DFT results

[scalar-relativistic PBE0] isolated system of one neutral calcium atom and one neutral yttrium atom, lowest electronic state found, relative to the separated-atom limit (remark: not checked against measurements): potential energy of interaction with the atoms 0.25 Å apart = 8383.7 eV, potential energy of interaction with the atoms 0.3 Å apart = 5517.0 eV, potential energy of interaction with the atoms 0.35 Å apart = 3849.1 eV, potential energy of interaction with the atoms 0.4 Å apart = 2673.7 eV, potential energy of interaction with the atoms 0.45 Å apart = 1897.2 eV, potential energy of interaction with the atoms 0.5 Å apart = 1391.7 eV
[scalar-relativistic LDA] an isolated pair of neutral He and Au atoms, lowest electronic state found, relative to the separate atoms (remark: not checked against measurements): potential energy of interaction with the atoms 0.8 Å apart = 50.79 eV, potential energy of interaction with the atoms 0.9 Å apart = 30.67 eV, potential energy of interaction with the atoms 1 Å apart = 18.58 eV, potential energy of interaction with the atoms 1.1 Å apart = 11.26 eV, potential energy of interaction with the atoms 1.2 Å apart = 6.830 eV, potential energy of interaction with the atoms 1.3 Å apart = 4.163 eV
[scalar-relativistic MP2] isolated system of one neutral potassium atom and one neutral rhodium atom, lowest electronic state found, relative to the separated-atom limit (remark: not checked against measurements; far from CCSD(T), as second order isn't enough): potential energy of interaction with the atoms 1.4 Å apart = 15.40 eV, potential energy of interaction with the atoms 1.5 Å apart = 8.474 eV, potential energy of interaction with the atoms 1.6 Å apart = 4.108 eV
[scalar-relativistic MP2] isolated system of one neutral barium atom and one neutral osmium atom, lowest electronic state found, relative to the separated-atom limit (remark: not checked against measurements; lacks spin-orbit coupling, which matters here; far from CCSD(T), as second order isn't enough): potential energy of interaction with the atoms 1.8 Å apart = 3.105 eV, potential energy of interaction with the atoms 2 Å apart = -1.427 eV
[scalar-relativistic r²SCAN] an isolated pair of neutral Ti and Cs atoms, lowest electronic state found, relative to the separate atoms (remark: not checked against measurements): potential energy of interaction with the atoms 0.3 Å apart = 7714.7 eV, potential energy of interaction with the atoms 0.35 Å apart = 5217.5 eV, potential energy of interaction with the atoms 0.4 Å apart = 3678.6 eV, potential energy of interaction with the atoms 0.45 Å apart = 2681.3 eV, potential energy of interaction with the atoms 0.5 Å apart = 1970.5 eV, potential energy of interaction with the atoms 0.6 Å apart = 1085.1 eV
[scalar-relativistic r²SCAN] isolated system of one neutral rhodium atom and one neutral iridium atom, lowest electronic state found, relative to the separated-atom limit (remark: not checked against measurements; lacks spin-orbit coupling, which matters here): potential energy of interaction with the atoms 1.1 Å apart = 147.3 eV, potential energy of interaction with the atoms 1.2 Å apart = 88.82 eV, potential energy of interaction with the atoms 1.3 Å apart = 53.07 eV, potential energy of interaction with the atoms 1.4 Å apart = 31.15 eV, potential energy of interaction with the atoms 1.5 Å apart = 17.29 eV, potential energy of interaction with the atoms 1.6 Å apart = 8.784 eV
[scalar-relativistic MP2] an isolated pair of neutral S and Tc atoms, lowest electronic state found, relative to the separate atoms (remark: not checked against measurements): potential energy of interaction with the atoms 1.3 Å apart = 23.10 eV, potential energy of interaction with the atoms 1.4 Å apart = 12.53 eV, potential energy of interaction with the atoms 1.5 Å apart = 5.731 eV, potential energy of interaction with the atoms 1.6 Å apart = 1.507 eV, potential energy of interaction with the atoms 1.8 Å apart = -2.586 eV, potential energy of interaction with the atoms 2 Å apart = -3.931 eV
[scalar-relativistic MP2] isolated system of one neutral carbon atom and one neutral phosphorus atom, lowest electronic state found, relative to the separated-atom limit (remark: not checked against measurements): potential energy of interaction with the atoms 0.7 Å apart = 96.32 eV, potential energy of interaction with the atoms 0.8 Å apart = 61.63 eV, potential energy of interaction with the atoms 0.9 Å apart = 36.23 eV, potential energy of interaction with the atoms 1 Å apart = 18.93 eV, potential energy of interaction with the atoms 1.1 Å apart = 7.880 eV, potential energy of interaction with the atoms 1.2 Å apart = 1.234 eV
[scalar-relativistic Hartree-Fock] isolated system of one neutral nitrogen atom and one neutral ruthenium atom, lowest electronic state found, relative to the separated-atom limit (remark: not checked against measurements): potential energy of interaction with the atoms 0.15 Å apart = 10111.7 eV, potential energy of interaction with the atoms 0.2 Å apart = 5958.0 eV, potential energy of interaction with the atoms 0.25 Å apart = 3749.3 eV, potential energy of interaction with the atoms 0.3 Å apart = 2450.5 eV, potential energy of interaction with the atoms 0.35 Å apart = 1663.2 eV, potential energy of interaction with the atoms 0.4 Å apart = 1170.9 eV
[scalar-relativistic PBE0] isolated system of one neutral tin atom and one neutral mercury atom, lowest electronic state found, relative to the separated-atom limit (remark: not checked against measurements): potential energy of interaction with the atoms 2.6 Å apart = -0.386 eV
[scalar-relativistic PBE0] isolated system of one neutral cadmium atom and one neutral antimony atom, lowest electronic state found, relative to the separated-atom limit (remark: not checked against measurements): potential energy of interaction with the atoms 0.8 Å apart = 688.9 eV, potential energy of interaction with the atoms 0.9 Å apart = 438.8 eV, potential energy of interaction with the atoms 1 Å apart = 283.1 eV, potential energy of interaction with the atoms 1.1 Å apart = 182.1 eV, potential energy of interaction with the atoms 1.2 Å apart = 117.2 eV, potential energy of interaction with the atoms 1.3 Å apart = 75.86 eV
[scalar-relativistic MP2] isolated system of one neutral sulfur atom and one neutral chlorine atom, lowest electronic state found, relative to the separated-atom limit (remark: not checked against measurements): potential energy of interaction with the atoms 1 Å apart = 74.59 eV, potential energy of interaction with the atoms 1.1 Å apart = 45.59 eV, potential energy of interaction with the atoms 1.2 Å apart = 26.73 eV, potential energy of interaction with the atoms 1.3 Å apart = 14.74 eV, potential energy of interaction with the atoms 1.4 Å apart = 7.253 eV, potential energy of interaction with the atoms 1.5 Å apart = 2.652 eV
[scalar-relativistic LDA] isolated system of one neutral oxygen atom and one neutral zinc atom, lowest electronic state found, relative to the separated-atom limit (remark: not checked against measurements): potential energy of interaction with the atoms 1.5 Å apart = -2.296 eV, potential energy of interaction with the atoms 1.6 Å apart = -2.770 eV
[scalar-relativistic CCSD(T)] isolated system of one neutral potassium atom and one neutral copper atom, lowest electronic state found, relative to the separated-atom limit (remark: not checked against measurements): potential energy of interaction with the atoms 0.5 Å apart = 1050.0 eV, potential energy of interaction with the atoms 0.6 Å apart = 556.8 eV, potential energy of interaction with the atoms 0.7 Å apart = 306.7 eV, potential energy of interaction with the atoms 0.8 Å apart = 180.5 eV, potential energy of interaction with the atoms 0.9 Å apart = 112.3 eV, potential energy of interaction with the atoms 1 Å apart = 72.06 eV
[scalar-relativistic Hartree-Fock] homonuclear pair of neutral magnesium atoms in isolation, lowest electronic state found, relative to the separated-atom limit (remark: not checked against measurements): potential energy of interaction with the atoms 0.35 Å apart = 975.2 eV, potential energy of interaction with the atoms 0.4 Å apart = 700.3 eV, potential energy of interaction with the atoms 0.45 Å apart = 523.1 eV, potential energy of interaction with the atoms 0.5 Å apart = 406.3 eV, potential energy of interaction with the atoms 0.6 Å apart = 270.6 eV, potential energy of interaction with the atoms 0.7 Å apart = 164.3 eV
[scalar-relativistic PBE0] an isolated pair of neutral B and Ti atoms, lowest electronic state found, relative to the separate atoms (remark: not checked against measurements): potential energy of interaction with the atoms 0.8 Å apart = 56.19 eV, potential energy of interaction with the atoms 0.9 Å apart = 31.95 eV, potential energy of interaction with the atoms 1 Å apart = 18.18 eV, potential energy of interaction with the atoms 1.1 Å apart = 10.11 eV, potential energy of interaction with the atoms 1.2 Å apart = 5.336 eV, potential energy of interaction with the atoms 1.3 Å apart = 2.431 eV
[scalar-relativistic CCSD(T)] isolated system of one neutral fluorine atom and one neutral zinc atom, lowest electronic state found, relative to the separated-atom limit (remark: not checked against measurements): potential energy of interaction with the atoms 1 Å apart = 35.73 eV, potential energy of interaction with the atoms 1.1 Å apart = 19.28 eV, potential energy of interaction with the atoms 1.2 Å apart = 9.388 eV, potential energy of interaction with the atoms 1.3 Å apart = 3.575 eV, potential energy of interaction with the atoms 1.4 Å apart = 0.253 eV, potential energy of interaction with the atoms 1.5 Å apart = -1.563 eV
[scalar-relativistic CCSD(T)] an isolated pair of neutral Ge and Sr atoms, lowest electronic state found, relative to the separate atoms (remark: not checked against measurements): potential energy of interaction with the atoms 0.9 Å apart = 227.2 eV, potential energy of interaction with the atoms 1 Å apart = 149.4 eV, potential energy of interaction with the atoms 1.1 Å apart = 100.1 eV, potential energy of interaction with the atoms 1.2 Å apart = 67.51 eV, potential energy of interaction with the atoms 1.3 Å apart = 45.71 eV, potential energy of interaction with the atoms 1.4 Å apart = 31.09 eV
[scalar-relativistic Hartree-Fock] an isolated pair of neutral Li and K atoms, lowest electronic state found, relative to the separate atoms (remark: not checked against measurements): potential energy of interaction with the atoms 1.2 Å apart = 13.91 eV, potential energy of interaction with the atoms 1.3 Å apart = 9.983 eV, potential energy of interaction with the atoms 1.4 Å apart = 7.328 eV, potential energy of interaction with the atoms 1.5 Å apart = 5.536 eV, potential energy of interaction with the atoms 1.6 Å apart = 4.308 eV, potential energy of interaction with the atoms 1.8 Å apart = 2.816 eV
[scalar-relativistic LDA] an isolated pair of neutral S and Hf atoms, lowest electronic state found, relative to the separate atoms (remark: not checked against measurements; lacks spin-orbit coupling, which matters here): potential energy of interaction with the atoms 0.9 Å apart = 192.2 eV, potential energy of interaction with the atoms 1 Å apart = 119.6 eV, potential energy of interaction with the atoms 1.1 Å apart = 74.65 eV, potential energy of interaction with the atoms 1.2 Å apart = 47.42 eV, potential energy of interaction with the atoms 1.3 Å apart = 29.40 eV, potential energy of interaction with the atoms 1.4 Å apart = 16.37 eV
[scalar-relativistic CCSD(T)] isolated system of one neutral sodium atom and one neutral titanium atom, lowest electronic state found, relative to the separated-atom limit (remark: not checked against measurements): potential energy of interaction with the atoms 0.9 Å apart = 86.77 eV, potential energy of interaction with the atoms 1 Å apart = 59.76 eV, potential energy of interaction with the atoms 1.1 Å apart = 40.10 eV, potential energy of interaction with the atoms 1.2 Å apart = 26.72 eV, potential energy of interaction with the atoms 1.3 Å apart = 17.73 eV, potential energy of interaction with the atoms 1.4 Å apart = 11.82 eV
[scalar-relativistic LDA] an isolated pair of neutral Co and Nb atoms, lowest electronic state found, relative to the separate atoms (remark: not checked against measurements): potential energy of interaction with the atoms 2 Å apart = -4.937 eV
[scalar-relativistic r²SCAN] isolated system of one neutral gallium atom and one neutral bismuth atom, lowest electronic state found, relative to the separated-atom limit (remark: not checked against measurements; lacks spin-orbit coupling, which matters here): potential energy of interaction with the atoms 1.8 Å apart = 4.971 eV, potential energy of interaction with the atoms 2 Å apart = 1.185 eV, potential energy of interaction with the atoms 2.2 Å apart = -0.628 eV, potential energy of interaction with the atoms 2.4 Å apart = -1.390 eV
[scalar-relativistic Hartree-Fock] an isolated pair of neutral Ga and Br atoms, lowest electronic state found, relative to the separate atoms (remark: not checked against measurements): potential energy of interaction with the atoms 2 Å apart = -1.988 eV